DFT results

[HSE06] tetragonal CeSeF (P4/nmm): calculated least direct gap = 1.89 eV
[r2SCAN] monoclinic Pb3(IO3)2Cl4 (C2/c): calculated least direct gap = 3.74 eV, calculated band gap with spin-orbit coupling = 3.38 eV
[r²SCAN+rVV10] monoclinic NiCoP2S6 (C2): calculated least direct gap = 1.07 eV
[HSE06] monoclinic Tl2Ce2USe6 (C2/m): calculated least direct gap = 2.30 eV
[HSE06] tetragonal CuAl3As2Se2 (P-4m2): calculated least direct gap = 2.03 eV, calculated band gap with spin-orbit coupling = 2.01 eV
[HSE06] tetragonal SrZnBr4 (I41/a): calculated least direct gap = 4.70 eV, calculated band gap with spin-orbit coupling = 4.57 eV, calculated least direct gap with spin-orbit coupling = 4.57 eV
[HSE06] monoclinic Rb3U2PuTe6 (C2/m): calculated least direct gap = 1.41 eV
[HSE06] monoclinic ordered CuTe0.5Se1.5 (Cc): calculated least direct gap = 1.50 eV, calculated band gap with spin-orbit coupling = 0.98 eV, calculated least direct gap with spin-orbit coupling = 1.37 eV
[HSE06] Rb3AuH6 (I4/mmm): calculated least direct gap = 3.21 eV, calculated band gap with spin-orbit coupling = 2.33 eV, calculated least direct gap with spin-orbit coupling = 3.24 eV
[HSE06] Ca2CmTaO6 (Pc): calculated least direct gap = 5.71 eV, calculated band gap with spin-orbit coupling = 4.86 eV
[HSE06] Mn2CrO4 (C2/c): calculated least direct gap = 2.69 eV
[HSE06] tetragonal ordered Cs0.5K0.5MgAs (P4mm): calculated least direct gap = 1.90 eV, calculated band gap with spin-orbit coupling = 1.71 eV
[r²SCAN+rVV10] trigonal Cs3CaPb2Cl9 (P-3m1): calculated least direct gap = 3.78 eV, calculated band gap with spin-orbit coupling = 2.79 eV
[HSE06] K3Ce3ThSe8 (R-3m): calculated least direct gap = 3.02 eV
[r²SCAN+rVV10] monoclinic Ba2ErCl7 (P21/c) (remark: 4f levels left out): calculated least direct gap = 5.46 eV
[HSE06] rhombohedral ZnScGaO4 (R3m): calculated least direct gap = 4.21 eV, calculated band gap with spin-orbit coupling = 4.19 eV
[HSE06] orthorhombic K3InBi2 (Ibam): calculated least direct gap = 0.74 eV, calculated band gap with spin-orbit coupling = 0.15 eV, calculated least direct gap with spin-orbit coupling = 0.15 eV
[HSE06] Mg3(PO4)2 (P-1): calculated least direct gap = 7.08 eV, calculated band gap with spin-orbit coupling = 7.06 eV
[HSE06] triclinic Rb4CuSi2O7 (P-1): calculated least direct gap = 3.83 eV
[HSE06] hexagonal Mg8ZnN6 (P63/mcm): calculated least direct gap = 2.18 eV, calculated band gap with spin-orbit coupling = 2.17 eV
[r²SCAN+rVV10] monoclinic K2TlAs (P21/m): calculated least direct gap = 0.72 eV, calculated band gap with spin-orbit coupling = 0.69 eV
[HSE06] rhombohedral CuHPO4 (R-3): calculated least direct gap = 4.22 eV
[HSE06] Na3Tl3CoF8 (R-3m): calculated least direct gap = 2.52 eV, calculated band gap with spin-orbit coupling = 2.33 eV
[HSE06] monoclinic CaPu2Cl8 (C2/m): calculated least direct gap = 3.45 eV
[r²SCAN+U] tetragonal LaMnO4 (I41/amd): calculated least direct gap = 1.82 eV
[HSE06] monoclinic C2H6BaN4O5 (P21/c): calculated least direct gap = 5.92 eV, calculated band gap with spin-orbit coupling = 5.90 eV
[HSE06] orthorhombic CaMg2ZnF8 (Cmmm): calculated least direct gap = 8.41 eV, calculated band gap with spin-orbit coupling = 8.16 eV
[HSE06] triclinic OsHCl6 (P-1): calculated least direct gap = 1.84 eV
[HSE06] triclinic NaGdCl4 (P-1): calculated least direct gap = 5.84 eV
[HSE06] CsKMo3O10 (P-1): calculated least direct gap = 4.83 eV, calculated band gap with spin-orbit coupling = 4.77 eV
[HSE06] CrOF3 (P41): calculated least direct gap = 4.02 eV
[HSE06] C10H18CaO5 (P-1): calculated least direct gap = 7.03 eV, calculated band gap with spin-orbit coupling = 6.99 eV